Computed values

At the PBE0-D3(BJ) level, the gas-phase reaction RhBr3 + NH3 → RhBr2(NH2) + HBr (remark: not checked against measurements; a ground state's spin is unsure) shows a reaction enthalpy at 298 K of 34.6 kJ/mol and a reaction entropy at 298 K and 1 bar of -2 J/(mol K).
According to ωB97M-V//ωB97X-D3(BJ), the gas-phase ligand exchange TiI4 + Al(N(CH3)2)3 → Ti(N(CH3)2)I3 + Al(N(CH3)2)2I (remark: not checked against measurements) has a reaction enthalpy at 298 K of -57.1 kJ/mol, a Gibbs energy of reaction at 100 °C and 1 bar of -71.8 kJ/mol, a Gibbs energy of reaction at 200 °C and 1 bar of -75.8 kJ/mol, a Gibbs energy of reaction at 300 °C and 1 bar of -79.8 kJ/mol and a Gibbs energy of reaction at 400 °C and 1 bar of -83.8 kJ/mol.
According to ωB97M-V//ωB97X-D3(BJ), the gas-phase oxygen transfer Pt(CH3)2(cod) + N2O → PtO(CH3)2(cod) + N2 (cod: 1,5-cyclooctadiene) (remark: this method missed its lab check on transition metals' reaction enthalpies; a species has a lower, rearranged form) has a reaction enthalpy at 298 K of 50.3 kJ/mol, a Gibbs energy of reaction at 100 °C and 1 bar of 50.3 kJ/mol, a Gibbs energy of reaction at 200 °C and 1 bar of 50.1 kJ/mol, a Gibbs energy of reaction at 300 °C and 1 bar of 50.0 kJ/mol and a Gibbs energy of reaction at 400 °C and 1 bar of 49.7 kJ/mol.
At the ωB97M-V//ωB97X-D3(BJ) level, the addition channel of the gas-phase MoO2I2 + HCHO reaction leading to Mo(HCOO)(OH)I2 (remark: not checked against measurements) shows a reaction enthalpy at 298 K of -74.3 kJ/mol, a Gibbs energy of reaction at 100 °C and 1 bar of -20.1 kJ/mol, a Gibbs energy of reaction at 200 °C and 1 bar of -5.2 kJ/mol, a Gibbs energy of reaction at 300 °C and 1 bar of 9.6 kJ/mol and a Gibbs energy of reaction at 400 °C and 1 bar of 24.2 kJ/mol.
At the r²SCAN-D4//PBE0-D3(BJ) level, the gas-phase reaction Co(tmeda)Cl2 → CoCl2 + tmeda (tmeda: tetramethylethylenediamine) (remark: not checked against measurements) shows a reaction enthalpy at 298 K of 209.6 kJ/mol.
At the ωB97M-V//ωB97X-D3(BJ) level, the abstraction WCl5(g) + SiH3(g) → WCl4(g) + SiH3Cl(g) (remark: this method missed its lab check on transition metals' reaction enthalpies; strong spin-orbit coupling is left out) shows a reaction enthalpy at 298 K of -215.5 kJ/mol, a Gibbs energy of reaction at 100 °C and 1 bar of -217.9 kJ/mol, a Gibbs energy of reaction at 200 °C and 1 bar of -218.0 kJ/mol, a Gibbs energy of reaction at 300 °C and 1 bar of -217.9 kJ/mol and a Gibbs energy of reaction at 400 °C and 1 bar of -217.6 kJ/mol.
At the r²SCAN-D4//ωB97X-D3(BJ) level, the gas-phase reaction HfCpCl3 + Si(OCH3)(OSiH3)3 → Hf(CH3O)Cl3 + Si(OSiH3)3(cyclo[CHCHCHCHCH]) (second reactant: a molecular model of a methoxy group; surface modeled: silica) (remark: not checked against measurements) shows a reaction enthalpy at 298 K of 92.2 kJ/mol.
According to CCSD(T)//PBE0-D3(BJ), the gas-phase reaction Sn(nPr)Cl3 → SnHCl3 + propene (remark: not checked against measurements) has a reaction enthalpy at 298 K of 125.9 kJ/mol.
According to PW6B95-D3(BJ)//ωB97X-D3(BJ), the gas-phase reaction Ru(C2H5)Cp(CO) + C6H5OH → RuH(OC6H5)(C2H5)Cp(CO) (second reactant: a molecular model of a phenolic hydroxyl; surface modeled: an oxidised carbon mask, or a resist) (remark: not checked against measurements; a species has a lower, rearranged form) has a reaction enthalpy at 298 K of 42.7 kJ/mol.
At the PBE0-D3(BJ) level, the gas-phase reaction NbEt5 → NbHEt4 + C2H4 (remark: not checked against measurements) shows a reaction enthalpy at 298 K of 111.0 kJ/mol and a reaction entropy at 298 K and 1 bar of 171 J/(mol K).
At the PBE0-D3(BJ) level, the gas-phase reaction BH2OCH(CH2N(CH3)2)(CH3) → BH2OCH(CH2NCH3)(CH3) + CH3 (remark: not checked against measurements) shows a reaction enthalpy at 298 K of 275.6 kJ/mol and a reaction entropy at 298 K and 1 bar of 188 J/(mol K).
According to PBE0-D3(BJ)//ωB97X-D3(BJ), the metathesis reaction RhH(CO)4 + Al(CH3)3 → Rh(CH3)(CO)4 + AlH(CH3)2 in the gas phase (remark: not checked against measurements) has a reaction enthalpy at 298 K of 75.8 kJ/mol.
At the ωB97M-V//PBE0-D3(BJ) level, the gas-phase reaction AsH2(OEt) → AsH + EtOH (remark: not checked against measurements) shows a reaction enthalpy at 298 K of 133.7 kJ/mol, a Gibbs energy of reaction at 298 K and 1 bar of 88 kJ/mol, a Gibbs energy of reaction at 500 K and 1 bar of 57 kJ/mol and a Gibbs energy of reaction at 700 K and 1 bar of 26 kJ/mol.
At the rev-vdW-DF2//PBE0-D3(BJ) level, the gas-phase reaction cyclo[C(CH2CH3)CH2CH2CH2CH2CH] → cyclo[C(CH2CH3)CHCH2CH2CHCH] + H2 (remark: not checked against measurements) shows a reaction enthalpy at 298 K of 98.7 kJ/mol.
According to ωB97M-V//ωB97X-D3(BJ), the addition channel of the gas-phase WO2Cl2 + CH4 reaction leading to W(CH3O)(OH)Cl2 (remark: not checked against measurements; strong spin-orbit coupling is left out) has a reaction enthalpy at 298 K of 182.5 kJ/mol, a Gibbs energy of reaction at 100 °C and 1 bar of 220.0 kJ/mol, a Gibbs energy of reaction at 200 °C and 1 bar of 231.1 kJ/mol, a Gibbs energy of reaction at 300 °C and 1 bar of 242.3 kJ/mol and a Gibbs energy of reaction at 400 °C and 1 bar of 253.4 kJ/mol.
According to CCSD(T)//ωB97X-D3(BJ), the reaction of Ni(CH2CHCH2)2 with CH3OH to form Ni(CH2CHCH2)(CH3O) and CH3CHCH2 in the gas phase (remark: the same calculation in ωB97M-V missed its lab check on transition metals' reaction enthalpies; a large T1 diagnostic) has a reaction enthalpy at 298 K of 63.1 kJ/mol.
At the r²SCAN-D4//PBE0-D3(BJ) level, the gas-phase reaction InCl3 + NH3 → InCl2(NH2) + HCl (remark: not checked against measurements) shows a reaction enthalpy at 298 K of 89.0 kJ/mol.
At the ωB97M-V//ωB97X-D3(BJ) level, the insertion reaction MoF5 + SiH2 → Mo(SiH2F)F4 in the gas phase (remark: this method missed its lab check on transition metals' reaction enthalpies) shows a reaction enthalpy at 298 K of -279.2 kJ/mol, a Gibbs energy of reaction at 100 °C and 1 bar of -223.7 kJ/mol, a Gibbs energy of reaction at 200 °C and 1 bar of -208.5 kJ/mol, a Gibbs energy of reaction at 300 °C and 1 bar of -193.3 kJ/mol and a Gibbs energy of reaction at 400 °C and 1 bar of -178.2 kJ/mol.
At the PBE0-D3(BJ) level, the gas-phase reaction Ti(NMe2)3(OiPr) → Ti(NMe2)3(OH) + propene (remark: not checked against measurements) shows a reaction enthalpy at 298 K of 81.7 kJ/mol and a reaction entropy at 298 K and 1 bar of 187 J/(mol K).
At the CCSD(T)//PBE0-D3(BJ) level, the gas-phase reaction AlMe2Cl + NH3 → AlMe2(NH2) + HCl (remark: not checked against measurements) shows a reaction enthalpy at 298 K of 69.6 kJ/mol.
At the ωB97M-V//PBE0-D3(BJ) level, the gas-phase reaction Hf(CH3)2Cp2 → HfCp2 + C2H6 (remark: not checked against measurements; a ground state's spin is unsure) shows a reaction enthalpy at 298 K of 233.7 kJ/mol.
At the r²SCAN-D4//ωB97X-D3(BJ) level, the gas-phase protolysis MoH2Cp2 + CH3OH → MoH(CH3O)Cp2 + H2 (remark: the same calculation in ωB97M-V missed its lab check on transition metals' reaction enthalpies) shows a reaction enthalpy at 298 K of 11.4 kJ/mol.
According to PBE0-D3(BJ), the gas-phase reaction TaI5 → TaI4 + I (remark: not checked against measurements) has a reaction enthalpy at 298 K of 185.7 kJ/mol and a reaction entropy at 298 K and 1 bar of 144 J/(mol K).
According to ωB97M-V//PBE0-D3(BJ), the gas-phase reaction NbF5 → NbF4 + F (remark: not checked against measurements) has a reaction enthalpy at 298 K of 509.4 kJ/mol.
At the ωB97M(2)//PBE0-D3(BJ) level, the gas-phase reaction Te(OMe)2 → TeH(OMe) + HCHO (remark: not checked against measurements) shows a reaction enthalpy at 298 K of 71.0 kJ/mol.
According to r²SCAN-D4//PBE0-D3(BJ), the gas-phase reaction ZnMe(NHMe) → ZnHMe + HN=CH2 (remark: not checked against measurements) has a reaction enthalpy at 298 K of 124.0 kJ/mol.
According to PW6B95-D3(BJ)//ωB97X-D3(BJ), the metathesis reaction Rh(CH2CHCH2)3 + Si2H6 → RhH(CH2CHCH2)2 + CH2CHCH2SiH2SiH3 in the gas phase (remark: not checked against measurements) has a reaction enthalpy at 298 K of 26.5 kJ/mol.
At the PBE0-D3(BJ) level, the gas-phase reaction BiH2(iPr) → BiH + C3H8 (remark: not checked against measurements; spin-orbit coupling is treated only roughly) shows a reaction enthalpy at 298 K of -19.3 kJ/mol and a reaction entropy at 298 K and 1 bar of 129 J/(mol K).
According to rev-vdW-DF2//PBE0-D3(BJ), the gas-phase reaction Al(N(CH3)2)2(EtCp) → Al(cyclo[C(CH2)CHCHCHCH])(N(CH3)2)2 + CH3 (remark: not checked against measurements) has a reaction enthalpy at 298 K of 296.9 kJ/mol.
According to ωB97M-V//ωB97X-D3(BJ), the gas-phase reaction HfCpCl3 + SiH(NH2)3 → HfHCl3 + Si(NH2)3(cyclo[CHCHCHCHCH]) (second reactant: a molecular model of a hydride on nitride; surface modeled: silicon nitride) (remark: not checked against measurements) has a reaction enthalpy at 298 K of 189.3 kJ/mol, a Gibbs energy of reaction at 100 °C and 1 bar of 185.0 kJ/mol, a Gibbs energy of reaction at 200 °C and 1 bar of 183.9 kJ/mol, a Gibbs energy of reaction at 300 °C and 1 bar of 182.8 kJ/mol and a Gibbs energy of reaction at 400 °C and 1 bar of 181.7 kJ/mol.
According to CCSD(T)//PBE0-D3(BJ), the gas-phase reaction Zn(iPr)2 → ZnH(iPr) + propene (remark: not checked against measurements) has a reaction enthalpy at 298 K of 89.6 kJ/mol.
At the PW6B95-D3(BJ)//ωB97X-D3(BJ) level, the gas-phase ligand exchange Pt(CH3)2(cod) + Si2H6 → PtH(CH3)(cod) + CH3SiH2SiH3 (cod: 1,5-cyclooctadiene) (remark: not checked against measurements) shows a reaction enthalpy at 298 K of -34.0 kJ/mol.